We ran DFT (LDA) on the C49-TiSi$_{2}$ (100) surface (8.9 Å film) and found that its WF is 4.68 eV. Measurements on TiSi2 (Fddd) find a work function of 3.95 eV.

When monoclinic Ga2S3 in Cc is calculated with DFT (PBE), the E$_{form}$ is -0.67 eV atom⁻¹. In the lab, Ga2S3 (Cc) shows a formation enthalpy of -516.3 kJ/mol (298 K).

When 2H-AlAgO$_{2}$ is calculated with HSE06+D3(BJ), the calculated largest eigenvalue gap in the neighborhood of the Fermi level is 2.980 eV and the calculated HOMO-LUMO energy gap ΔE$_{HL}$ is 2.980 eV. Experiment gives AlAgO2 (β, cristobalite type) a band gap of 2.95 eV.

When a free-standing 2D crystal of Sb$_{2}$Te$_{3}$ in Pnma (1 layer) is calculated with revPBE+D3(BJ), the VBM depth below vacuum is 4.61 eV.

When a neutral oxygen vacancy defect in TiPbBa$_{2}$O$_{6}$ in Fm-3m (30-atom cell, from the pure elements) is calculated with DFT (r2SCAN) (remark: doubtful: it includes the strain energy of another functional's geometry), the formation energy E$_{f}$ is 2.66 eV.

When the CoRh (10-10) surface in R-3m (3.8 Å film) is calculated with DFT (PBEsol), the total magnetic moment per atom is 1.38 μ_B/atom.

When Ni$_{2}$Co$_{2}$MoV in C2 is calculated with revPBE, the cell volume per atom is 12.0 Å^3/atom.

We ran DFT (r2SCAN) on a neutral oxygen vacancy defect in Y$_{2}$O$_{2}$Te in I4/mmm (25-atom cell) and found that its mean outward NN displacement Δr around the defect is 0.029 Å and its displacement d$_{max}$ of the most displaced host atom is 0.036 Å.

When neutral antisite tungsten on the zinc sublattice in wolframite-type WZnO$_{4}$ (24-atom cell) is calculated with DFT (PBE), the mean outward NN displacement Δr around the defect is -0.084 Å and the displacement d$_{max}$ of the most displaced host atom is 0.103 Å.

We ran DFT (LDA) on the tetragonal Fe$_{2}$As (100) surface in P4/nmm (3.7 Å film) (remark: doubtful: it includes the strain energy of another functional's geometry) and found that its surface energy σ is 1.73 J/m2.

When Cd12Se9Te2S in Cm is calculated with DFT (PBE), the mean separation ⟨d⟩ between tellurium and its 4 closest neighbors is 2.827 Å and the mean separation ⟨d⟩ between sulfur and its 4 closest neighbors is 2.580 Å.

We ran DFT (r2SCAN) on the ordered Hg$_{0.4}$Zn$_{0.6}$S (11-20) surface in R3m (5.9 Å film) and found that its VBM depth below vacuum is 6.23 eV.

When the cubic BN (110) surface (7.6 Å film) is calculated with DFT (LDA), the surface energy σ is 3.47 J/m2.

We ran DFT (r2SCAN) on the rutile GeO$_{2}$ (100) surface (4.4 Å film) and found that its EA is 5.64 eV.

We ran HSE06@PBE on neutral antisite selenium on the zirconium sublattice (next to 6 Se) in Zr$_{3}$S$_{2}$Se$_{4}$ in P-3m1 (36-atom cell) and found that its calculated largest eigenvalue gap in the neighborhood of the Fermi level is 1.332 eV and its calculated HOMO-LUMO energy gap ΔE$_{HL}$ is 1.332 eV.

When the wurtzite InSb (10-10) surface in P6$_{3}$mc (15.9 Å film) is calculated with DFT (PBEsol), the surface energy σ is 0.38 J/m2.

When the ZnPtZr$_{4}$ (100) surface in C2/m (16.3 Å film) is calculated with DFT (PBEsol), the WF is 4.15 eV.

We ran DFT (r2SCAN) on the InGaAsSb (11-20) surface in P3m1 (8.6 Å film) and found that its EA is 3.76 eV.

When Li2Mg3As2Se in P4/mmm is calculated with PET-OMat-S (machine-learned potential), the elastic constant C$_{44}$ is 20.50 GPa.

We ran LAK on a zirconium-on-titanium substitution in O3-TiNaO$_{2}$ (1 in 7) (remark: doubtful: it includes the strain energy of another functional's geometry) and found that its substitutional energy is -0.42 eV.

We ran PBE+D3(BJ) on a chlorine-on-sulfur substitution (site 3 of 4) in NbW$_{2}$VS$_{8}$ in Pmm2 (1 in 16) and found that its lattice parameter along the a axis is 3.181 Å, its cell length b is 11.81 Å, its unit-cell parameter c is 5.509 Å, its mean dopant–neighbour distance over the 3 closest atoms is 2.471 Å and its change in average atomic volume is -1.467 %.

When the (10-10) surface of Sn2PbS3 in P-3m1 (3.6 Å film) is calculated with DFT (PBE), the mean nearest-neighbor separation is 2.570 Å, the film thickness (nucleus to nucleus) is 3.087 Å and the separation of the closest pair of atoms is 2.449 Å.

When tetragonal Cu2CdTiS4 (copper cadmium titanium sulfide) in I-42m is calculated with PBE0+D3(BJ), the calculated largest eigenvalue gap in the neighborhood of the Fermi level is 2.489 eV and the calculated HOMO-LUMO energy gap ΔE$_{HL}$ is 2.489 eV.

We ran r2SCAN+SOC on Al4Zr2C5 in R-3m and found that its N(E) within ~0.4 eV of E$_{F}$ is 0.144 states/eV per atom.

When the ordered Hg$_{0.8}$Zn$_{0.2}$S (11-20) surface in R3m (4.2 Å film) is calculated with DFT (LDA), the EA is 4.45 eV.

We ran DFT (PBEsol) on B2 AlNi in Pm-3m and found that its lattice parameter along the a axis is 2.862 Å, its mass density is 6.067 g/cm3, its mean nearest-neighbor separation is 2.479 Å and its mean separation ⟨d⟩ between nickel and its 8 closest neighbors is 2.479 Å. As measured, it has a = 2.88 Å (B2, kappa-iii precipitate in cast nickel-aluminium bronze) and a density of 5.9 g/cm³ (B2, approximate).

When a neutral calcium vacancy defect (next to 16 Al) in Al$_{7}$CuCa$_{2}$ in P4mm (40-atom cell) is calculated with vdW-DF-cx, the N(E) within ~0.4 eV of E$_{F}$ is 0.306 states/eV per atom.

We ran DFT (PBE) on ordered Ge$_{0.75}$Sn$_{0.25}$ in Pmn2$_{1}$ (remark: doubtful: it includes the strain energy of another functional's geometry) and found that its E$_{form}$ is 0.06 eV atom⁻¹.

We ran PET-OMat-S (machine-learned potential) on Ni$_{7}$Pt$_{5}$Fe$_{2}$Mn$_{2}$ in P2 and found that its polycrystalline shear modulus in the Voigt-Reuss-Hill approximation is 90.54 GPa, its aggregate Young's modulus Y (VRH) is 229.6 GPa, its largest normal-mode wavenumber at the simulation cell's Brillouin-zone center is 269.2 cm⁻¹ and its ΔE$_{mix}$ vs. Cmm2 Fe$_{4}$Pt$_{5}$Ni$_{7}$ and Cmm2 Mn$_{4}$Pt$_{5}$Ni$_{7}$ is -1.012 meV per atom.

When a silver-on-zinc substitution in Zn$_{3}$Li in P6$_{3}$/mmc (8.33% Ag) is calculated with DFT (LDA) (remark: doubtful: the k-mesh, or the interpolation on it, may be too coarse), the N(E) within ~0.4 eV of E$_{F}$ is 0.250 states/eV per atom.

When the SnTiSr$_{2}$O$_{6}$ (100) surface in I4/m (8.5 Å film) is calculated with DFT (PBE), the EA is 3.72 eV.

We ran DFT (PBE) on a free-standing 2D crystal of Mo$_{3}$Se$_{2}$S$_{4}$ and found that its VBM depth below vacuum is 5.69 eV.